DFT results

r2SCAN+rVV10//rev-vdW-DF2 gives the reaction Si2H6* → 2 SiH3* on Ru(10-15) precovered with 2.4 Me-amd per nm² (1.69 nm² cell, Me-amd: N,N'-dimethylacetamidinate) (remark: the same calculation in rev-vdW-DF2 missed its lab check on clean surfaces' barriers; an adsorbate has partly split; an adsorbed state may be short-lived; it may split as it lands; the barrier may be far too high, as the path may not begin at the reactant's lowest pose; only an estimate, as no saddle converged) a forward activation barrier from the adsorbed reactant of 0.62 eV.

r2SCAN+rVV10//rev-vdW-DF2 gives the reaction N2* → 2 N* on Al/Cu-terminated θ-CuAl2(101) (remark: the same calculation in rev-vdW-DF2 missed its lab check) a forward activation barrier from the adsorbed reactant of 0.54 eV and an ETS relative to the gas-phase reactant of 0.45 eV.

r2SCAN+rVV10//rev-vdW-DF2 predicts that the reaction Ru(CH3CH(CH2)CH3)Cl3* → RuCl3* + CH3CH(CH2)CH3* on Al/Ru-terminated RuAl(110) (remark: the same calculation in rev-vdW-DF2 missed its lab check; the slab's lower magnetic state isn't used) has a forward activation barrier from the adsorbed reactant of 0.81 eV.

optB88-vdW//rev-vdW-DF2 gives the decomposition of SiH3N(CH3)2* to SiH2N(CH3)2* + H* over silicon-terminated NiSi2(111) with preadsorbed chlorine (8.7 atoms/nm²) (simulation cell of 1.15 nm² in the surface plane) (remark: the same calculation in rev-vdW-DF2 missed its lab check on clean surfaces' barriers; the surface itself rearranges; the layer rearranges into a higher form than its reference, and a lower one may exist) a forward activation barrier from the adsorbed reactant of 1.46 eV and an ETS relative to the gas-phase reactant of 0.92 eV.